* Si(111), with one OH on each top Si atom, band of the antisymmetric C-H stretch of CH3 bonded to Si (6 modes per cell) at the reacting site after the step O-H* + SiMe3(NMe2) → O-SiMe3* + HNMe2, 1.2 nm² cell: rev-vdW-DF2 (remark: not checked against measurements; an idealized termination; the product may have lower forms) infrared intensity per cell for polarization perpendicular to the surface 15 km/mol
* the reaction Rh(acac)(CO)2* → Rh(CO)2* + acac* on Rh(100), acac: acetylacetonate: r²SCAN+rVV10//rev-vdW-DF2 (remark: the same calculation in rev-vdW-DF2 missed its lab check) activation barrier relative to the adsorbed reactant 1.09 eV, transition-state energy relative to the gas-phase reactant -3.78 eV
* N on O's site near the interface of SiO2 on Si(001), 0.5 Å into the amorphous SiO2 from interface 2, at a site bonded to 2 Si, Fermi level at the VBM of Si, against N2 molecules and O2 molecules: hybrid DFT (HSE06) (remark: one site in one model; includes a wider rearrangement of the stack; not checked against measurements) E_f (q = +1) 5.36 eV
* low-cristobalite SiO2(101) (single-silanol coverage: 4.9 nm⁻²), band of the Si-O stretch of O bonded to Si and Zn (mixed with the Zn-O stretch of O bonded to Si and Zn; one mode per cell) at the reacting site before the step Zn-O-H* + HfCl4 → Zn-O-HfCl3* + HCl (earlier: ZnMe2 binds at O-H and loses Me as CH4, then H2O replaces the grafted group's Me with OH, releasing CH4), cell area 1.6 nm²: rev-vdW-DF2 (remark: not checked against measurements) infrared intensity per cell for polarization perpendicular to the surface 180 km/mol